Simulation summary

| Formula | Space group | System | Method | E_vac − E_CBM [eV] |
|---|---|---|---|---|
| ordered Si0.5Ge0.5 (010) surface | P2_1/m, No. 11 | 5.9 Å slab, dangling bonds saturated with H | HISS | 2.90 |